DFT results

- CoSi [P213], free-standing 1.75 nm thick (100) film, 32 atomic layers, both faces Co/Si-terminated and cut 0.87 Å above the next Co/Si layer, with 5.2 H atoms/nm² adsorbed in an ordered layer on the top face: r2SCAN (remark: magnetic here, unlike the bulk, perhaps spuriously) relaxed d_1,2 (top layer = 1) 0.046 Å, relaxed d_2,3 (top layer = 1) 0.711 Å, relaxed d_3,4 (top layer = 1) 0.187 Å
- ZrSi2 [#63], self-supporting film (orientation (110), thickness 0.48 nm), 8-atomic-layer slab with two Si-terminated surfaces, each cleaved 0.37 Å above the underlying Si layer: r2SCAN (remark: partly reconstructed from the ideal cut) relaxed d_1,2 (top layer = 1) 0.156 Å, relaxed d_2,3 (top layer = 1) 2.174 Å, relaxed interlayer spacing d_3,4 (layers numbered from the top, negative as they have exchanged places) -0.837 Å
- AlCu3 [#59], self-supporting film (orientation (100), thickness 1.47 nm), setting with b longer than a, 7-atomic-layer film: r2SCAN relaxed d_1,2 (top layer = 1) 2.106 Å, relaxed d_2,3 (top layer = 1) 2.089 Å, relaxed d_3,4 (top layer = 1) 2.090 Å
- ScAl3 [#221], self-supporting film (orientation (111), thickness 3.07 nm), slab of 13 atomic layers, ordered O adlayer (3.5 atoms/nm²) on the top surface: r2SCAN relaxed d_1,2 (top layer = 1) 2.455 Å, relaxed d_2,3 (top layer = 1) 2.381 Å, relaxed d_3,4 (top layer = 1) 2.365 Å